First-principles data

[RPBE] Cu/Co(0001) (single adatom, B step, triangular microfacet) (remark: the same calculation in r2SCAN+rVV10 missed its lab check on barriers; a lower route may have been missed): descent saddle-point energy for the exchange mechanism, relative to the upper-edge adsorption site = 0.438 eV